First-principles data

r2SCAN meta-GGA run on cubic SnAu₄Cs₂ (F4̄3m) finished: magnetization M = 0.00 Bohr magnetons per atom
r2SCAN+rVV10 run on triclinic NiSi₂Se₅F (P1̄) (remark: the magnetic order is undecided) finished: magnetization M = 0.00 Bohr magnetons per atom
r2SCAN meta-GGA run on tetragonal Al₂FeTi (I4/mmm) finished: magnetization M = 0.00 Bohr magnetons per atom
r2SCAN+U run on monoclinic FeBiO₃ (Pc) finished: magnetization M = 0.00 Bohr magnetons per atom; vs experiment: FeBiO3 (perovskite): saturation moment per atom = 0.01 μB (in a saturating field, 5 K, weak ferromagnetism of canted antiferromagnet, epitaxial film, SQUID magnetometry)
r2SCAN+rVV10 run on monoclinic ordered PdSe₀.₅S₀.₅ (P2/m) finished: magnetization M = 0.00 Bohr magnetons per atom
r2SCAN meta-GGA run on hexagonal AlSrO₂F (P6₃/mmc) finished: magnetization M = 0.00 Bohr magnetons per atom
HSE06 hybrid DFT run on tetragonal NiBO₂ (I4̄2d) finished: magnetization M = 0.25 Bohr magnetons per atom
r2SCAN meta-GGA run on cubic FeMn₃Nb₁₂ (Fm3̄) finished: magnetization M = 0.51 Bohr magnetons per atom
r2SCAN meta-GGA run on orthorhombic MnW₄B₄ (Immm) finished: magnetization M = 0.00 Bohr magnetons per atom
GGA-PBEsol run on NiPd8B (C2/m) (remark: the magnetic order is undecided) finished: magnetization M = 0.00 Bohr magnetons per atom
r2SCAN meta-GGA run on tetragonal Cr₅B₂ (P4/mbm) finished: magnetization M = 0.25 Bohr magnetons per atom
r2SCAN meta-GGA run on monoclinic Al₄W₂Si (C2/m) finished: magnetization M = 0.00 Bohr magnetons per atom
r2SCAN+rVV10 run on trigonal Ag₂TeO₂ (P3̄m1) finished: magnetization M = 0.00 Bohr magnetons per atom
r2SCAN+rVV10 run on monoclinic InAg₂SbO₆ (C2/c) (remark: the magnetic order is undecided) finished: magnetization M = 0.00 Bohr magnetons per atom
GGA-PBEsol run on orthorhombic Zn₃Be₃P₄ (Pmm2) finished: magnetization M = 0.00 Bohr magnetons per atom
r2SCAN+rVV10 run on cubic Hg₄BiTlS₄ (F4̄3m) finished: magnetization M = 0.00 Bohr magnetons per atom
r2SCAN+rVV10 run on orthorhombic Ru₂P₂Se (Pbcn) finished: magnetization M = 0.00 Bohr magnetons per atom
r2SCAN+rVV10 run on monoclinic Nb₂BiO₇ (Pc) finished: magnetization M = 0.00 Bohr magnetons per atom
r2SCAN meta-GGA run on orthorhombic GaCr₃Ti₃Ge₂ (Pnma) finished: magnetization M = 0.00 Bohr magnetons per atom
r2SCAN meta-GGA run on monoclinic MgCaGe₂ (P2₁/m) finished: magnetization M = 0.00 Bohr magnetons per atom
r2SCAN+rVV10 run on trigonal MnPo₂ (P3̄m1) finished: magnetization M = 1.07 Bohr magnetons per atom
r2SCAN meta-GGA run on Eu2LuS3 (P-3m1) (remark: the magnetic order is undecided) finished: magnetization M = 2.32 Bohr magnetons per atom
r2SCAN meta-GGA run on monoclinic Ta₃GaN₆ (C2) finished: magnetization M = 0.00 Bohr magnetons per atom
r2SCAN meta-GGA run on TiMn2Rh (F-43m) finished: magnetization M = 0.26 Bohr magnetons per atom